A pair made of the Al vacancy and the N vacancy in wurtzite aluminum nitride (charge +3, spin 3/2, about Cs symmetry, nucleus: Al with 4 N at 1.87 to 1.90 Å, 1.9 Å from the atom with the most spin, mean of 2 alike) was studied in r2SCAN on HSE06 geometries (remark: a state with opposed spins is lower; the ground state is unsure; the isotropic part lacks core polarization), where its isotropic hyperfine parameter a for ²⁷Al equals -9.30 MHz and its ²⁷Al anisotropic hyperfine constant b (A∥ = a + 2b) equals 0.45 MHz.
Within RPBE on rescaled rev-vdW-DF2 geometries, substitutional Ag at a site 4.6 Å below the W(100) surface (remark: the same calculation in rev-vdW-DF2 missed its lab check on pure metals) is found to have an E_sub (Ag replacing W, solid Ag and W as references) of 2.66 eV.
dissociative ionization of gaseous ReOF into ReF + O⁺ + 2 e⁻ by electron impact was studied in B2GP-PLYP-D3(BJ)//ωB97X-D3(BJ) (remark: not checked against measurements; a ground state's spin is unsure), where its 0 K thermochemical threshold energy equals 20.47 eV.
Within rev-vdW-DF2 on r2SCAN+rVV10 geometries, one Ar atom in a-SiC:H with 42 at.% H (modeled as Si40C44H60) (most favorable site in one cell, center to nearest glass atom 2.85 Å before insertion, shortest contact after insertion 2.86 Å for Ar–H) (remark: not checked against measurements; the glass is a bond-switching model) is found to have an E_sol (vs. free gas, < 0 if bound) of -0.30 eV.
Within harmonic transition-state theory on RPBE//rev-vdW-DF2, the surface reaction SiHCl3_ads → SiHCl2_ads + Cl_ads on C54-type TiSi2(131) terminated by both Si and Ti atoms (axis convention a < b < c) is found to have a log10(k_1/s⁻¹), forward step, T = 200 °C of 10.4, a log10(k_1/s⁻¹), forward step, T = 300 °C of 10.8, a log10(k_1/s⁻¹), forward step, T = 400 °C of 11.1, a lg(k_rev/s⁻¹) at 300 °C, site-normalised, unit coverages of -6.0 and a log10 of the reactive sticking coefficient at 300 °C of -5.8.
The reaction O-H* + Ru(EtCp)2 → O-Ru(EtCp)* + EtCpH (Ru(EtCp)2 = bis(ethylcyclopentadienyl)ruthenium) at a full inhibitor layer of (dimethylamino)trimethylsilane (bound by SiMe3(NMe2) + H* → SiC3H9* + C2H7N; 3.0 per nm²) on hydroxylated monoclinic ZrO2(-111), with 4.5 bridging OH per nm² (1.33 nm² cell, gas at 10 Pa) was studied in transition-state theory on r2SCAN+rVV10 (remark: not checked against measurements; from a constrained structure, not a true saddle; with estimated vibrations), where its Arrhenius activation energy at 250 °C, relative to the adsorbed state equals 5.98 eV, its log10 of the pre-exponential factor for the reaction from the adsorbed state in s⁻¹ at 250 °C equals 12.5, its lg(k/s⁻¹) for the reaction starting from the adsorbed state, 250 °C equals -45.1 and its log10 of the probability of reaction per gas-surface collision at 250 °C equals -58.8.
Within PBE0-D3(BJ)//ωB97X-D3(BJ), dissociative electron ionisation of an isolated MnBr molecule into Mn⁺, neutral Br and 2 outgoing electrons (remark: not checked against measurements; includes a large, rough spin-orbit shift) is found to have a 0 K thermochemical threshold energy of 10.31 eV.
An In atom (bonded to 5 O; to 6 O without the defect; 2.45 Å from the defect) at an O vacancy (charge 0; the missing O was bonded to 3 In; nearest metals In at 1.9 Å, In at 2.5 Å, In at 2.5 Å, In at 3.1 Å and In at 3.3 Å) in amorphous In-Zn-O with In:Zn = 5:1 was studied in DFT (r2SCAN) (remark: such values missed their lab check, which had only other elements; a learned potential made the glass; it may ionize in a larger cell), where its C_Q (e²qQ/h) of ¹¹⁵In equals -232 MHz and its quadrupole asymmetry parameter η equals 0.13.
monoclinic (P21/c) Hf0.5Zr0.5O2 with La on 12.5% of the cation sites and compensating vacancies on 3.12% of the O sites (stress-free, one quasi-random Hf14Zr14La4O62 cell) was studied in hybrid DFT (HSE06) (remark: not checked against measurements), where its calculated band-gap energy (counting any defect levels) equals 5.24 eV.
Within TASK, an N vacancy near the interface of Si3N4 on the polar faces of GaN (depth 3.4 Å in a-Si3N4 from interface 1 with the Ga face (0001) of GaN, site with 3 Si neighbours) (remark: one site in one model; the same calculation in HSE06 missed its lab check) is found to have a thermodynamic charge transition level ε(+1/0) referenced to the GaN valence band maximum of 2.40 eV and a thermodynamic charge transition level ε(0/-1) referenced to the GaN valence band maximum of 2.88 eV.
Within DFT (LDA), polar orthorhombic (Pca21) ZrO2 with Ce on 12.5% of the cation sites ((001) film at -2% biaxial strain, one quasi-random Zr28Ce4O64 cell, single domain, axis 1 the long one and 3 along the polarization as counted from fluorite) (remark: not checked against measurements) is found to have a piezoelectric modulus d33,f of a laterally clamped film along the surface normal of -2.78 pm/V.
A S-for-Si substitution in tetragonal molybdenum disilicide (space group I4/mmm) was studied in DFT (r2SCAN) (remark: not checked against measurements), where its formation energy relative to the most stable S site in the extreme Mo-rich limit, where a native defect has zero formation energy equals 0.00 eV, its formation energy relative to the most stable S site in the extreme Si-rich limit, where a native defect has zero formation energy equals 1.13 eV and its formation energy relative to the most stable S site, at the midpoint of the chemical potential range equals 0.00 eV.
A Li-for-In substitution in cubic indium sesquioxide (charge -1, spin 1/2, on the In site with 6 O at a mean 2.19 Å, about C1 symmetry, nucleus: In with 6 O at 2.13 to 2.26 Å, 2.26 Å from the atom with the most spin) was studied in hybrid DFT (HSE06) (remark: this charge is never the stable one; the isotropic part lacks core polarization), where its ¹¹⁵In isotropic hyperfine constant equals -67.6 MHz and its ¹¹⁵In anisotropic HF coupling A_aniso (A∥ = A_iso + 2A_aniso) equals -2.40 MHz.
A surface Al atom (bonded to 3 O and F, and to C of the adsorbate; 1.4 Å below the adsorbate-free surface's top heavy atom) beside reacted GaMe3 (split into C2H6Ga (on F) and CH3 (on Al)) on amorphous Al2O3 with 7.2 F atoms/nm² (surface coverage 0.90 nm⁻²) was studied in PBEsol ΔSCF on r2SCAN+rVV10 geometries (remark: its lab check passed, but had no case like this; one small patch, and a learned potential made the glass; the surface is metastable, as it has a lower form; other products may be lower), where its Al 2p3/2 CLS relative to the substrate component equals -0.19 eV.
CrO2Cl2 + HCl → CrO(OH)Cl3 (addition, gas phase) was studied in r2SCAN-D4//ωB97X-D3(BJ) (remark: not checked against measurements), where its H(products) − H(reactants) at 298 K equals 68.9 kJ/mol.
Within PBE0-D3(BJ)/SMD//B3LYP-D4, the cleavage of the Si–Si bond in the Si cluster model SiH2(SiH3)-SiH3 by aqueous F⁻ (no further explicit waters, etchant at 1 mol/L) (remark: this method missed its lab check; with so few waters the separated reactants lie too high, so the etchant seems too reactive) is found to have a ΔG of the reactant complex vs. separated reactants (25 °C) of 16.5 kJ/mol and a G(product complex) − G(separated reactants) at 25 °C of 24.7 kJ/mol.
Within r2SCAN+rVV10, vacant O site near the boundary between non-crystalline SiO2 and non-crystalline InGaZnO4 (0.1 Å into the amorphous SiO2 from interface 2, total charge 0, reaction: the O vacancy + H2 → 2 H on its cations) (remark: one path at one site in one model; not checked against measurements) is found to have an E_a (forward) of 1.36 eV, an E_a,rev of 2.25 eV and an energy of reaction (final minus initial state) of -0.89 eV.
spinel Zr2CuS4 (relaxed using the r2SCAN functional) was studied in r2SCAN + Boltzmann transport with a constant mean free path (remark: this method missed its lab check), where its ordinary Hall coefficient R_0 in the weak-field limit at 295 K (negative for electron-like carriers) equals -8.18 ×10⁻¹⁰ m³/C.
Within r2SCAN+rVV10, the reaction Si-O + HF → Si-F + H-O of one molecule with one Si-O bond in hybrid organosilica glass (SiCOH) with CH2 substituted for one in four bridging oxygens (simulation cell Si32C16O48H32) (representative scissile bond of 1.63 Å, attacked Si center 4-fold coordinated by O, departing O 2-fold by Si with a bond angle of 128°) (remark: the glass is a bond-switching model) is found to have a zero-point contribution to the precursor-state energy (referenced to the gas-phase molecule and pristine glass) of 0.08 eV, a ZPE(TS) − ZPE(free gas) − ZPE(empty glass) of 0.02 eV and a zero-point contribution to the energy of reaction (referenced to the isolated molecule and pristine glass) of 0.11 eV.
The (110) antiphase boundary in cubic indium(III) antimonide (space group F-43m) (with lateral offset from the ideal structure, compressive in-plane strain of 2% along both axes) was studied in DFT (r2SCAN) (remark: not checked against measurements), where its fault energy per unit area equals 238 mJ/m².
The reaction Si-C + NH3 → Si-NH2 + H-C of one molecule with one Si-C bond in hydrogenated amorphous SiCN with 21 atomic percent hydrogen (simulated as Si46N32C26H28) (at one 1.92 Å bond picked for a low transition state, with the attacked Si bonded to 1 H, 1 N and 2 C, and the leaving C to 1 H and 3 Si at angles of 97°, 112° and 133° to the bond) was studied in transition-state theory on r2SCAN+rVV10 (remark: not checked against measurements; the glass is a bond-switching model; this glass's gap and easiest reactions may be those of defects; no tunnelling or back reaction), where its lg k at 400 °C (rate constant k in s⁻¹, reactant molecule already beside the bond) equals 5.0, its log10 of the number of reactions per bond per second at 400 °C when equilibrated with the gas at 1 bar equals -0.5, its lg k at 900 °C (rate constant k in s⁻¹, reactant molecule already beside the bond) equals 8.4 and its log10 of the number of reactions per bond per second at 900 °C when equilibrated with the gas at 1 bar equals 1.7.
Within HISS, self-trapped holes (a peroxide at charge +2) in amorphous InGaZnO4 of low density (5.53 g/cm³) (Fermi level at the conduction band minimum, against the perfect film) (remark: a learned potential made the glass; not checked against measurements, and a related check on crystals missed) is found to have a standard deviation over sites at the top of the valence band of the formation energy (charge +2) of 0.36 eV.
Within transition-state theory on CCSD(T)//PBE0-D3(BJ), the gas-phase reaction SiH3(NEt2) + H2O → SiH3(OH) + HNEt2 (remark: not checked against measurements; the barrier from the reactants' complex may be much higher) is found to have a log10 of the reaction frequency per molecule (s⁻¹) in 100 Pa of co-reactant at 200 °C of -6.3, a log10 of the reaction frequency per molecule (s⁻¹) in 100 Pa of co-reactant at 300 °C of -4.9 and a log10 of the reaction frequency per molecule (s⁻¹) in 100 Pa of co-reactant at 400 °C of -3.9.
A surface Ru atom (bonded to 6 Al and 4 Ru, and to Cl of the adsorbate; level with the adsorbate-free surface's top heavy atom; one of 2 alike) beside reacted MoCl5 (split into Cl4Mo (on Al and Ru) and Cl (on Al and Ru)) on RuAl(110) (clean surface) (surface coverage 1.00 nm⁻²) was studied in r2SCAN+rVV10 (remark: other products may be lower), where its shortest Ru-Al bond distance equals 2.51 Å, its Ru-Al bond length (max) equals 2.70 Å, its minimum bond distance r_min(Ru–Ru) equals 2.97 Å, its upper end of the Ru–Ru bond-length range equals 3.02 Å and its Ru–Cl(ads) bond length equals 2.48 Å.
single Na atom on freestanding pristine monolayer 1H-MoSe2 was studied in RPBE on r2SCAN+rVV10 geometries (remark: the same calculation in r2SCAN+rVV10 missed its lab check), where its adsorption energy at the most stable site, relative to the isolated atom (positive = bound) equals 0.55 eV and its penetration transition-state energy vs. free atom equals 5.20 eV.
A surface Ta atom (bonded to H and 4 N, and to Si of the adsorbate; 0.6 Å below the adsorbate-free surface's top heavy atom) beside reacted SiH3(NiPr2) (split into C6H16NSi (on N and Ta) and H (on Ta)) on bare cubic TaN(100), distorted (coverage 0.65 per nm²) was studied in r2SCAN on r2SCAN+rVV10 geometries (remark: the thin slab distorts; the surface is metastable, as it has a lower form; other products may be lower), where its net Bader charge of the tantalum atom in the ground state equals 1.49 e and its Bader atomic charge q(Ta) in the core-hole final state, hole charge counted equals 0.89 e.
Within LAK on r2SCAN geometries, an O atom (bonded to 1 In, 1 Ga and 1 Zn; 3.55 Å from the defect) at interstitial H (charge -1; as H on metal; nearest metals In at 1.7 Å, In at 2.4 Å, In at 3.1 Å, Zn at 3.3 Å and Zn at 3.6 Å) in amorphous mixed oxide of indium, gallium and zinc in the atomic proportions 4:2:3 (remark: such values missed their lab check; a learned potential made the glass; usually not the lowest form at this charge) is found to have a ¹⁷O quadrupolar coupling constant C_Q of 4.28 MHz.
Within DD-PBE0 on HSE06 geometries, a pair made of a C-for-O substitution and an interstitial F atom in low quartz (silicon dioxide) (charge 0, spin 1/2, about C1 symmetry, nucleus: O with 2 Si at 1.61 Å, 2.77 Å from the atom with the most spin) is found to have an isotropic part of the ¹⁷O hyperfine tensor of -6.68 MHz, an axial component of the ¹⁷O hyperfine tensor, (A∥ − A_iso)/2 of -2.55 MHz, a ¹⁷O quadrupolar coupling constant C_Q of -4.93 MHz and a Voronoi spin population of the atom of 0.016 electrons.
the reaction Ni(dmap)2(g) + Si2H6(g) → NiSi2(s) + 2 CH3N(CH3)CH2C(CH3)O(g) + 4 H2(g) (dmap: 1-dimethylamino-2-propoxide) was studied in rev-vdW-DF2 (remark: this method missed its lab check, putting depositions too far uphill), where its electronic energy of reaction equals -0.52 eV, its ΔG_rxn (200 °C, each gas at 1 bar) equals -3.75 eV, its ΔG_rxn (300 °C, each gas at 1 bar) equals -4.33 eV and its ΔG_rxn (400 °C, each gas at 1 bar) equals -4.92 eV.
Within hybrid DFT (HSE06), wurtzite Al0.75Sc0.25N carrying Mg on the cation sublattice at 4.17% site occupancy and O on the anion sublattice at 4.17% site occupancy (no applied stress, one SQS realization with cell contents Al34Sc12Mg2N46O2) (remark: not checked against measurements) is found to have a lattice parameter a of 3.228 Å and a cell parameter c of 5.003 Å.
a complex of one oxygen vacancy and one added chlorine atom near the boundary between an amorphous Al2O3 film and bixbyite-phase In2O3(001) (within non-crystalline Al2O3, 5.2 Å from interface no. 1) was studied in hybrid DFT (HSE06) (remark: one site in one model; shallow levels aren't counted), where its equilibrium charge state at any Fermi energy within the band gap of bixbyite-phase In2O3 equals 1 e.
Within HISS, a normal Si-Si bond with added fluorine near the Si(001)/SiO2 interface in model 3 (z = 1.6 Å into Si, with z = 0 at interface 1) (remark: one site in one model; the passivant doesn't stay bonded at the defect; the defect moves or rebonds away from this site; not checked against measurements) is found to have a defect passivation energy with chemical potentials set by F2 molecules (Fermi energy at Si midgap, negative if exothermic) of -3.82 eV and a defect passivation energy with HF as the reactant and 1/2 H2 as the byproduct (Fermi energy at the center of the silicon bandgap, negative if exothermic) of -0.78 eV.